Computed values

In24Al7SbN32 (P1) was studied in HSEsol, where its volume per atom equals 14.0 Å^3/atom.
Within r²SCAN+rVV10, the monoclinic VOsTe3 (100) surface (P21/m, no. 11) is found to have a surface energy of 0.18 J/m^2.
Within r2SCAN, AuInO2 (R-3m) is found to have a ΔH_f of -1.17 eV per atom.
The (10-14) surface of Th2BiP (R-3m) was studied in r2SCAN, where its workfunction equals 3.16 eV.
the orthorhombic Cu6TmCa2Ge6 (031) surface (Fmmm, no. 69) was studied in r2SCAN, where its surface energy equals 1.11 J/m^2.
monoclinic AlNbO4 (C2/m) was studied in G₀W₀@r²SCAN, where its calculated difference between the direct and fundamental G0W0 band gaps without excitonic effects equals 0.22 eV.
orthorhombic La2Sr2O5 (Cmce, no. 64) was studied in r2SCAN, where its electronic contribution to the dielectric constant from r2SCAN equals 4.24.
orthorhombic ScBiO4 (Cmmm, no. 65) was studied in r²SCAN+rVV10, where its weighted surface energy γ̄ (Wulff shape) equals 1.04 J/m^2, its dominant facet family's share of the equilibrium crystal shape (ECS) area equals 65 %, its flatness of the equilibrium crystal habit equals 1.02, its Wulff shape elongation equals 1.42, its Wulff crystal sphericity equals 0.864 and its energy of formation for a particle 5 nanometres in size equals -2.089 eV per atom.